Computed values

| Crystal | Space group | Case | Functional | Result |
|---|---|---|---|---|
| InGaAs2N4 | #156 | - | PET-OMAD-S (machine-learned potential) | incompressibility 124 GPa |
| GeSn4 | #166 | under uniaxial strain of +2.4% in the [010] direction, other dimensions fixed | GGA-PBEsol | mean NN distance 2.736 angstrom; minimum distance from Sn to its nearest neighbors 2.663 angstrom; distance from Sn to its farthest first-shell neighbor 2.848 angstrom |
| Ba2ZrSnO6 | #123 | P4/mmm configuration, 33% heteroatomic pairs | rigid-ion Morse (force field) | energy relative to the I4/m ordering 2.688 meV/atom |
| B2 MgTl | - | - | GGA-PBEsol | mean density of states in a window of roughly ±0.2 eV centred on EF 0.372 states/eV per atom; ⟨vF⟩ 13.42 10⁵ m/s; polarization-averaged intraband plasma energy 9.176 eV; product of resistivity and electron mean free path, averaged over directions 8.481 10⁻¹⁶ Ω m² |